formula & space group & case & theory & result \\
\hline
ZnRh2Ga & Fm-3m & - & HSE06 & average DOS within approximately ±0.2 eV of the Fermi level 0.219 states/eV per atom; mean magnitude of the group velocity on the Fermi surface 9.809 10⁵ m/s \\
AlB2-type hafnium diboride & P6/mmm & +3% uniaxial strain along [11-20] & WC & average DOS within approximately ±0.2 eV of the Fermi level 0.100 states/eV per atom \\
TaHf2W3 & P4/mmm & on the lattice of TaNb2W3 & LDA & average DOS within approximately ±0.2 eV of the Fermi level 1.160 states/eV per atom \\
CdSnTe2 & R-3m & on the lattice of PbSnTe2 & PBEsol & average DOS within approximately ±0.2 eV of the Fermi level 0.179 states/eV per atom \\
Sc3TaO & Pm-3m & - & LDA & average DOS within approximately ±0.2 eV of the Fermi level 1.130 states/eV per atom; Hill shear modulus 63.94 GPa; isotropic Young's modulus in the Voigt–Reuss–Hill (VRH) scheme 164.3 GPa; stiffness matrix element C11 191.7 GPa; stiffness matrix element C12 94.90 GPa; stiffness matrix element C44 77.05 GPa \\
Mg2LaCu & F-43m & - & r2SCAN & average DOS within approximately ±0.2 eV of the Fermi level 0.466 states/eV per atom; mean magnitude of the group velocity on the Fermi surface 3.503 10⁵ m/s \\
HfZr4Cu & P4/mmm & on the lattice of HfZr4Ag & LDA (VWN) & average DOS within approximately ±0.2 eV of the Fermi level 1.229 states/eV per atom \\
W2C & I4/mcm & - & r2SCAN & average DOS within approximately ±0.2 eV of the Fermi level 0.484 states/eV per atom \\
Ti2Ag & I4/mmm & - & AM05 & average DOS within approximately ±0.2 eV of the Fermi level 0.753 states/eV per atom; mean magnitude of the group velocity on the Fermi surface 3.154 10⁵ m/s \\
MoNi2Al & P4/mmm & +1.5% shear strain between [110] and [001] & WC & average DOS within approximately ±0.2 eV of the Fermi level 0.778 states/eV per atom; mean magnitude of the group velocity on the Fermi surface 3.803 10⁵ m/s \\
TiCu3Al4 & P4/mmm & on the lattice of TiCu3Zn4 & HSE06 & average DOS within approximately ±0.2 eV of the Fermi level 0.452 states/eV per atom \\
LaAlSn & P-6m2 & - & HSE06 & average DOS within approximately ±0.2 eV of the Fermi level 0.127 states/eV per atom \\